We ran PBEsol ΔSCF on r2SCAN+rVV10 geometries on an N atom (in C3H12HfN3; bonded to 2 H and Hf; one of 2 alike) of the adsorbed product of the step N-Hf(NH2)(NEtMe)2* + NH3 → N-Hf(NH2)2(NEtMe)* + HNEtMe (earlier: Hf(NEtMe)4 binds at N-H and loses NEtMe as HNEtMe, then NH3 replaces the grafted group's NEtMe with NH2, releasing HNEtMe) on β-Si3N4(0001) slab terminated by 6.0 NH2 and 6.0 NH per square nanometer of surface (adsorption density 0.67 nm⁻²) (remark: not checked against measurements; the product may have lower forms) and found that its shift in N 1s core ionisation energy relative to nitrogen attached to 3 H in NH3 gas is -4.09 eV.
When an N atom (bonded to N) of intact adsorbed N2 on Ru(0001), with a quarter layer of O in hcp hollows (2×2) (coverage 0.99 per nm²) is calculated with RPBE ΔSCF on r2SCAN+rVV10 geometries (remark: not checked against measurements), the N 1s XPS BE shift (ref. N bonded to N in N2 gas, adsorbate-free surface WF added) is -5.98 eV.
When an N atom (in C6H16HfN2; bonded to 2 C and Hf) of the adsorbed product of the step O-H* + O-Hf(NEtMe)3* → (O)2Hf(NEtMe)2* + HNEtMe (earlier: Hf(NEtMe)4 binds at O-H and loses NEtMe as HNEtMe) on hydroxylated monoclinic HfO2 (001) facet with 7.6 μ-OH groups per nm² (adsorption density 0.95 nm⁻²) is calculated with HSE06 ΔSCF on r2SCAN+rVV10 geometries (remark: not checked against measurements; the product may have lower forms), the change in N 1s binding energy from its value for N bonded to 2 C and one Hf in tetrakis(ethylmethylamido)hafnium(IV) vapour is -0.07 eV.
We ran RPBE ΔSCF on r2SCAN+rVV10 geometries on an N atom (bonded to 2 C and Hf, and to Ti of the surface; N-C 1.46 Å, N-Hf 2.10 Å, N-surface Ti 2.39 Å) of intact adsorbed Hf(NMe2)4 on clean TiN(100) slab (adsorption density 0.86 nm⁻²) (remark: not checked against measurements; the hole is probably overscreened in this small cell) and found that its N 1s CLS (reference: N bonded to 2 C and Hf in gaseous Hf(NMe2)4, adsorbate-free surface WF added) is -0.81 eV.
We ran HSE06 ΔSCF on r2SCAN geometries on a pair made of a nitrogen dopant on an oxygen site and a nitrogen dopant on an oxygen site in HfSiO4 (I41/amd, #141) (charge 0, atom: N with 1 N at 1.53 Å, 1 Si at 1.69 Å and 1 Hf at 2.06 Å, part of the defect) (remark: such values missed their lab check) and found that its N 1s BE shift referenced to the nitrogen-on-oxygen defect with charge -1 is 2.53 eV.
When a pair made of a fluorine dopant on a sulfur site and a nitrogen dopant on a sulfur site in 2H-MoS2 (P63/mmc, #194) (2H polytype, at the measured lattice, charge 0, atom: N with 3 Mo at 1.97 to 1.98 Å and 1 F at 2.41 Å, part of the defect) is calculated with PBEsol ΔSCF on r2SCAN geometries (remark: such values missed their lab check), the N 1s BE shift referenced to the nitrogen-on-sulfur defect with charge -1 is 0.72 eV.
We ran HSE06 ΔSCF on an N atom (bonded to 3 Si at 1.78 to 1.84 Å; 2.4 Å from the defect's centre; 2.5 Å into the amorphous Si3N4 from the interface) at an N vacancy (charge -1; 3.3 Å into the amorphous Si3N4 from the interface) in a stack of Si3N4/Si(001) (remark: atoms' shifts narrowly missed their lab check; one small model of the interface) and found that its N 1s BE shift vs. the same atom without the defect is -1.91 eV.
When B on Ga's site next to interstitial N in wurtzite GaN (P63mc) (charge -1, atom: N with 1 B at 1.44 Å, 1 N at 1.47 Å and 1 Ga at 2.00 Å, part of the defect) is calculated with HSE06 ΔSCF on r2SCAN geometries (remark: such values missed their lab check), the N 1s core-level shift relative to the perfect crystal is -1.07 eV.